Computed values

DFT (PBE) run on Al4CoRu(11-20) surface (space group R-3m), 6.1 Å film finished: work function Φ = 4.40 eV
MACE-MPA-0 (machine-learned potential) run on hexagonal RhB, B-site P (PB), 1 in 16 finished: substitution energy = 0.17 eV